Ta(NH3)Cl2* decomposition to TaCl2* and NH3* over the N-terminated (10-11) facet of epsilon-TaN; optB88-vdW//rev-vdW-DF2 (remark: this method puts whole depositions too far uphill); ΔEr (each adsorbed species calculated separately): -0.48 eV
cyclo[CH(O)CHCHCHCHCH]* + O* → cyclo[CCHCH(O)CHCHCH]* + OH* on Ru(0001); RPBE//rev-vdW-DF2 (remark: not checked against measurements); ΔEr (each adsorbed species calculated separately): 1.06 eV
reaction Ti(N(CH3)2)2(Cp)* → Ti(N(CH3)2)(Cp)* + N(CH3)2* on Al-terminated γ-TiAl(110); r2SCAN+rVV10//rev-vdW-DF2 (remark: this method puts whole depositions too far uphill; the energy of spin polarization is rev-vdW-DF2's; the slab's lower magnetic state isn't used); ΔEr (each adsorbed species calculated separately): -0.26 eV
AlH3(N(CH3)3)* → AlH2(N(CH3)3)* + H* on Rh(111); RPBE//rev-vdW-DF2 (remark: this method puts whole depositions too far uphill); ΔEr (each adsorbed species calculated separately): -0.09 eV